Simulation summary

Calculations on a vanadium dopant on a germanium site in A15 niobium-germanium (substitution level 1/8) with PBEsol yield a ΔE_sub of 0.82 eV.